DFT results

| Crystal | Symmetry | Theory | Formation energy [eV/atom] |
|---|---|---|---|
| AgPdSn<sub>2</sub>F<sub>11</sub> | C2/m | DFT-r2SCAN | -2.22 |
| YCuAu<sub>4</sub>Zn<sub>2</sub> | R-3m | DFT-r2SCAN | -0.42 |